First-principles data

InGaZnO4 (R3m) with B on 25% of the Zn sites (3.1×10²¹ cm⁻³) (crystal with Ga and Zn in separate layers, periodic array of neutral dopants, at the undoped r2SCAN lattice, site symmetry m, no spin-orbit coupling) was studied in LAK on r²SCAN geometries (remark: the same calculation in HSE06 missed its lab check; the host is distorted throughout the cell; another form is close in energy, and other methods may prefer it), where its electron optical mass equals 0.676 m0 and its unscreened free-carrier plasma energy equals 2.50 eV.
Within ωB97M-V/SMD//B3LYP-D4, the aqueous cleavage of the Si-C bond of SiF3-CH=CH2 (a cluster model of a low-k film, as made or after a plasma) by F⁻ (explicit solvation by 3 further H2O, 1 mol dm⁻³ etchant, associative mechanism as an alternative to the lowest route found) (remark: this method missed its lab check; rough, as a constrained structure stands in for a saddle) is found to have an overall free-energy barrier ΔG‡ (25 °C, largest climb from the reactants or any earlier minimum) of 118.2 kJ mol⁻¹.
A Cl atom (bonded to Hf; one of 2 alike) of intact adsorbed HfCl4 on hydroxylated (-111) surface of monoclinic HfO$_2$ (2.3 terminal OH/nm², 2.3 bridging OH/nm², 2.3 H$_2$O/nm²) (0.76 nm⁻² coverage) was studied in r²SCAN ΔSCF on r²SCAN+rVV10 geometries (remark: its lab check passed, but had no case like this; a bond of the surface opens), where its binding energy E$_b$ of the chlorine 2p3/2 level with respect to the vacuum level of the surface without adsorbates (calibrated to one measured line) equals 203.20 eV.
a Wulff-shaped particle of brookite (Pbca) TiO2 (with water at a chemical potential of -1.0 eV from a free molecule's energy at 0 K, from bulk and surface energies alone) was studied in LDA on r²SCAN+rVV10 geometries (remark: the same calculation in r2SCAN+rVV10 missed its lab check; probably wrong, as the bulk phases come out in the wrong order), where its equivalent sphere diameter above which it is more stable than the rutile (P42/mnm) phase (at that phase's density) equals 3.4 nm.